DFT results

We ran LDA on the TiTa2W8 (1 0 0) surface in C2/m, monoclinic (thickness t = 15.6 Å) (remark: doubtful: it includes the strain energy of another functional's geometry) and found that its surface energy is 3.8 J m⁻².

We ran BEEF-vdW on the CoPdNi3 (11-20) surface in R3m, rhombohedral (thickness t = 7.6 Å) and found that its WF is 4.7 eV.